Simulation summary

Task: estimate the r²SCAN result for orthorhombic Ni5B2 (space group Cmmm) (NM calculation).
Answer: D(E) averaged from about 0.4 eV below to about 0.4 eV above EF 0.904 states/eV per atom and ΔE relative to the ferromagnetic (FM) start 24.44 meV per Ni atom

Task: estimate the TPSS result for trigonal SnMo2Se8 (space group P-3m1).
Answer: D(E) averaged from about 0.4 eV below to about 0.4 eV above EF 0.538 states/eV per atom

Q: What does r²SCAN give for triclinic HfZr2CrC4 (space group P1) (Cm-type ordering)?
A: The D(E) averaged from about 0.4 eV below to about 0.4 eV above EF is 0.278 states/eV per atom, the spin polarization P close to the Fermi level is 55.73 %, the largest atomic spin magnetic moment is 2.186 μB and the energy relative to the ordered C2/m structure is 9.320 meV/atom.

Q: What does PBEsol give for triclinic Mg3Zr2TaZn3Sn3 (space group P-1) (P-1-type order, 67% pairs of dissimilar atoms)?
A: The D(E) averaged from about 0.4 eV below to about 0.4 eV above EF is 0.454 states/eV per atom.

Q: What does r²SCAN give for monoclinic Mo6MnFeAl4C4 (space group Cm) (uniaxial ε_[010] = +2.4%, ε⊥ = 0)?
A: The D(E) averaged from about 0.4 eV below to about 0.4 eV above EF is 0.471 states/eV per atom, the spin polarization P close to the Fermi level is -17.16 %, the largest atomic spin magnetic moment is 2.338 μB, the strain-induced change in total energy is 7.450 meV/atom and the uniaxial stress σ (positive in tension) is 7.487 GPa.

Task: estimate the HSE06 result for orthorhombic Mg3HfTi2Pd6 (space group Cmmm).
Answer: D(E) averaged from about 0.4 eV below to about 0.4 eV above EF 0.514 states/eV per atom

Q: What does BEEF-vdW give for trigonal TiPtSe4 (space group P-3m1)?
A: The D(E) averaged from about 0.4 eV below to about 0.4 eV above EF is 0.335 states/eV per atom.

Q: What does TM give for monoclinic Ag10AlCd (space group C2/m) (ε_biax = -1.5% in the (010) plane)?
A: The D(E) averaged from about 0.4 eV below to about 0.4 eV above EF is 0.281 states/eV per atom.

Q: What does HSE06 give for orthorhombic FeCo2Rh (space group Pnma) (remark: doubtful: it relaxed to a cell whose proportions differ from the given one's by over 8%)?
A: The D(E) averaged from about 0.4 eV below to about 0.4 eV above EF is 0.312 states/eV per atom, the spin polarization P close to the Fermi level is -36.88 %, the largest atomic spin magnetic moment is 3.414 μB and the energy relative to the I-4m2 phase is 65.16 meV/atom.

Task: estimate the WC result for tetragonal Co3Ga2Al (space group I4/mmm) (I4/mmm-type order, 56% pairs of dissimilar atoms).
Answer: D(E) averaged from about 0.4 eV below to about 0.4 eV above EF 0.587 states/eV per atom

Q: What does vdW-DF2 give for orthorhombic Pt3ZnPbSb (space group Amm2)?
A: The D(E) averaged from about 0.4 eV below to about 0.4 eV above EF is 0.375 states/eV per atom.

Task: estimate the WC result for rhombohedral B7N5P2 (space group R3m).
Answer: D(E) averaged from about 0.4 eV below to about 0.4 eV above EF 0.054 states/eV per atom

Task: estimate the SOGGA11 result for monoclinic Au8Zn2Al (space group C2/m).
Answer: D(E) averaged from about 0.4 eV below to about 0.4 eV above EF 0.275 states/eV per atom

Q: What does v2-sregTM give for monoclinic BaAgNiAl5 (space group C2/m)?
A: The D(E) averaged from about 0.4 eV below to about 0.4 eV above EF is 0.325 states/eV per atom.

Task: estimate the r²SCAN result for monoclinic Ni3AuIn5Sn3 (space group Cm).
Answer: D(E) averaged from about 0.4 eV below to about 0.4 eV above EF 0.361 states/eV per atom

Q: What does HSEsol give for monoclinic Mn3IrRhTe8 (space group Cm) (under 4 GPa pressure) (remark: doubtful: it relaxed to a cell whose proportions differ from the given one's by over 8%)?
A: The D(E) averaged from about 0.4 eV below to about 0.4 eV above EF is 0.272 states/eV per atom, the spin polarization P close to the Fermi level is 55.53 % and the largest atomic spin magnetic moment is 4.449 μB.

Task: estimate the LDA result for tetragonal Ni2AuCuIn8 (space group P422) (applied [001]–[110] shear of +1.5%).
Answer: D(E) averaged from about 0.4 eV below to about 0.4 eV above EF 0.428 states/eV per atom

Q: What does r²SCAN give for hexagonal Ba5Ga5Si (space group P-6m2)?
A: The D(E) averaged from about 0.4 eV below to about 0.4 eV above EF is 0.372 states/eV per atom.

Q: What does vdW-DF-cx give for orthorhombic BaCaPb4 (space group Pnma) (ε_biax = +4.5% in the (010) plane)?
A: The D(E) averaged from about 0.4 eV below to about 0.4 eV above EF is 0.547 states/eV per atom.

Q: What does PBEsol give for monoclinic PuGe2 (space group C2/c) (+1.5% strain applied along the [001] axis) (remark: doubtful: the cells may differ in a second way, such as a distortion that only some of them made, so their differences needn't come from the stated change)?
A: The D(E) averaged from about 0.4 eV below to about 0.4 eV above EF is 2.106 states/eV per atom, the strain-induced change in total energy is 0.044 meV/atom and the uniaxial stress σ (positive in tension) is 0.786 GPa.

Task: estimate the r²SCAN result for orthorhombic InSb (space group Cmcm) (ε_biax = -1% in the (100) plane).
Answer: D(E) averaged from about 0.4 eV below to about 0.4 eV above EF 0.374 states/eV per atom, strain-induced change in total energy 1.562 meV/atom and average in-plane stress (tensile positive) -0.990 GPa

Q: What does r2SCAN+rVV10 give for trigonal Nb2MoReSe8 (space group P3m1) (in the Nb2MoReS8 lattice)?
A: The D(E) averaged from about 0.4 eV below to about 0.4 eV above EF is 0.400 states/eV per atom, the spin polarization P close to the Fermi level is 1.77 % and the largest atomic spin magnetic moment is 0.528 μB.

Q: What does PBEsol give for PdNi12Ag3 (space group P4/mmm)?
A: The D(E) averaged from about 0.4 eV below to about 0.4 eV above EF is 1.542 states/eV per atom, the spin polarization P close to the Fermi level is -54.15 %, the arithmetic mean of the Voigt and Reuss shear moduli is 83.42 GPa, the Young's modulus (Voigt–Reuss–Hill average) is 219.5 GPa, the second-order elastic constant C11 is 266.4 GPa and the second-order elastic constant C12 is 164.1 GPa.

Q: What does LDA give for trigonal CsMnRuO6 (space group P-31m)?
A: The D(E) averaged from about 0.4 eV below to about 0.4 eV above EF is 0.464 states/eV per atom, the spin polarization P close to the Fermi level is 20.54 % and the largest atomic spin magnetic moment is 1.597 μB.